First-principles data

Calculations on TiSi₂ (titanium disilicide) in Fddd, no. 70 (C54 structure, axes b < a < c, in tension along [110], other stresses relaxed) with DFT-PBEsol (remark: the same calculation in r2SCAN missed its lab check) yield a theoretical tensile strength, taken at the first true-stress peak of 26.4 GPa.

Calculations on the gas-phase ion-pair formation e⁻ + C6H6 → Ph⁺ + H⁻ + e⁻ (parent molecule: benzene) with CCSD(T)//ωB97X-D3(BJ) (remark: not checked against measurements) yield an Eth (thermochemical, 0 K) of 12.31 eV.

Calculations on an isolated pair of neutral Rb and Lu atoms (lowest electronic state found, relative to the separate atoms) with scalar-relativistic Hartree-Fock (remark: not checked against measurements) yield a two-body interaction energy at 0.8 Å separation of 549.5 eV, a two-body interaction energy at 0.9 Å separation of 346.1 eV, a two-body interaction energy at 1 Å separation of 224.5 eV, a two-body interaction energy at 1.1 Å separation of 150.0 eV, a two-body interaction energy at 1.2 Å separation of 102.3 eV and a two-body interaction energy at 1.3 Å separation of 71.01 eV.

With RPBE on rescaled rev-vdW-DF2 geometries, we obtain for substitutional Br at a site 3.0 Å below the Mo(100) surface (remark: the same calculation in rev-vdW-DF2 missed its lab check on pure metals) a reaction energy for substituting Br for Mo, consuming HBr(g) and yielding ½ H₂(g) and Mo(s) of 3.92 eV and a solute segregation energy (zero at the corresponding site 4.6 Å deep, negative where this site is more stable) of -0.70 eV.